DFT (r2SCAN) predicts that the (110) surface of PtAu3 in Pmmm (7.0 Å film) (remark: doubtful) has a density of states within about 0.2 eV of the Fermi level of 0.392 states/eV per atom.